Calculated properties

HSE06 at r²SCAN's lattice run on wurtzite AlN [P6_3mc, hexagonal], O_N-Hf_Al associate, defect charge -1, Cs point symmetry finished: average distance between the defect O atom and 2 neighboring Al atoms = 1.785 Å